Calculated properties

Within PBEsol on HSE06 geometries, Os on Al's site in wurtzite AlN [P63mc] (charge 0, spin 1/2, about Cs symmetry, nucleus: N with 3 Al at 1.86 to 1.88 Å and 1 Os at 2.00 Å, 2.0 Å from the atom with the most spin) is found to have an isotropic ¹⁴N hyperfine coupling a of 1.63 MHz, an axial ¹⁴N hyperfine coupling b (A∥ = a + 2b) of 3.01 MHz, a quadrupole coupling eQVzz/h of ¹⁴N of -1.25 MHz and a net spin on the atom (in its Voronoi cell) of 0.060 electrons.